First-principles data

According to r2SCAN, UCo<sub>4</sub>B (space group P6/mmm, #191) has a resistivity times mean free path along worst axis of 13.8 ×10⁻¹⁶ Ω m² and a spin polarisation of current of 40 %.